1. free pair of neutral iodine and mercury atoms, ΔE = E_pair − ΣE_atom, lowest electronic state identified: scalar-relativistic Hartree-Fock (remark: not checked against measurements) interaction energy at a separation of 1.5 Å 44.09 eV, interaction energy at a separation of 1.6 Å 29.43 eV, interaction energy at a separation of 1.8 Å 12.93 eV, interaction energy at a separation of 2 Å 5.297 eV, interaction energy at a separation of 2.2 Å 1.806 eV, interaction energy at a separation of 2.4 Å 0.308 eV